DFT results

According to DFT (LDA), zinc telluride in P6_422, hexagonal ((11-20) plane strained biaxially by -2.4%) has a lowest optical phonon at the zone centre (negative if imaginary) of 42.33 cm⁻¹. According to DFT-r2SCAN, ordered PbS0.25Te0.75 in C2/m, monoclinic (under uniaxial strain of +0.75% in the [010] direction) has an energy relative to the unstrained cell of 0.289 meV/atom and a uniaxial stress, positive in tension of 0.380 GPa. At the DFT (LDA) level, Nb3Ru in P4/mmm, tetragonal shows a density of states within about 0.4 eV of the Fermi level of 0.724 states/eV per atom. At the r²SCAN+rVV10 level, YCo2SiP in I4mm, tetragonal shows a volume of 14.0 Å³ per atom. At the DFT-r2SCAN level, ScSbCr2O6 in R3 (remark: not the ground state) shows a density of 5.480 g/cm³, a mean distance to the nearest neighbour of 2.023 Å, a lattice constant a of 5.340 Å, a lattice constant c of 13.50 Å and a mean distance from the Cr site to its 6 nearest neighbours of 1.999 Å. At the BEEF-vdW level, FrBe2BO3F2 in R32, rhombohedral ((0001) plane strained biaxially by -1%) shows a volume of 14.7 Å³ per atom. According to PET-MAD-S 1.6 (machine-learned potential), MoNb6Pd in I4/mmm has a shear modulus (Hill average) of 52.61 GPa, a Young's modulus (Hill average) of 141.1 GPa, an elastic constant C11 of 235.1 GPa, an elastic constant C12 of 130.1 GPa, an elastic constant C13 of 95.97 GPa and an elastic constant C33 of 220.1 GPa. At the DFT-HSE06 level, Ag2Ga2TeS3 in C2 shows a volume of 23.8 Å³ per atom.